Simulation summary

| Compound | Space group | Case | Theory | Surface energy σ [J m-2] |
|---|---|---|---|---|
| HfTi3Mn2 | P4/mmm | (110) surface, 8.5 Å film | PET-OMat-S (machine-learned potential) | 1.8 |